Calculated properties

MgCu2TiO4 (space group C2/m) | PBE | average volume per atom 12 Å^3/atom
orthorhombic Ni<sub>2</sub>GeSi (space group Pmn2<sub>1</sub>), (0 1 0) face, 10.7 Å film | PBE | work function 4.6 eV
cubic Ta<sub>2</sub>MoCo (space group Fm-3m) | rev-vdW-DF2 | magnetic moment per atom 0.2 Bohr magnetons per atom
orthorhombic CaSeO<sub>3</sub> (space group Pnma), (1 1 0) face, 10.3 Å film | PBE | conduction band minimum below the vacuum level 2.0 eV